Q: What does HSE06-D3//r²SCAN+rVV10 give for SiMe4 adsorbed on aminated monoclinic HfO2(001), with 3.8 bridging NH2 and 3.8 bridging OH per nm² (coverage 0.95 per nm², intact) (remark: not checked against measurements; the surface is metastable, as it has a lower form)?
A: The adsorption energy (negative if bound) is -0.62 eV.

Task: estimate the r²SCAN+rVV10 result for a freestanding (-111)-oriented monoclinic Hf0.5Zr0.5O2 (P21/c) thin film with a thickness of 6 cation layers (Hf and Zr in alternate planes, bare, doped with 1 La for Hf and 1 F for O per 44 Å² cell, dopants in the second cation layer) (remark: not checked against measurements).
Answer: shortest distance from La to F 2.45 Å and mean change in the bond vectors far from the dopants 0.03 Å